Calculated properties

| compound | case | functional | remark | energy of the crystal that it was cut from relative to the bulk monoclinic (P21/c) phase [meV per cation] |
|---|---|---|---|---|
| polar o-phase (Pca21) HfO2 (011) film with 8 layers of metal ions and vacuum on both sides | c as the polar axis, uptake of 1 NH3 per surface in a 37 Å² cell | r2SCAN+rVV10 | not checked against measurements | 44.8 |
| polar o-phase (Pca21) ZrO2 (010) film with 5 layers of metal ions and vacuum on both sides | polar axis ∥ c, adsorbate-free | r2SCAN on r2SCAN+rVV10 geometries | not checked against measurements | 50.0 |
| polar o-phase (Pca21) Hf0.5Zr0.5O2 (101) film with 8 layers of metal ions and vacuum on both sides | polar along c, Hf and Zr ordered in alternate layers, after adsorption of 5 H2O on each face of the 37 Å² cell | PBEsol on r2SCAN+rVV10 geometries | not checked against measurements | 55.2 |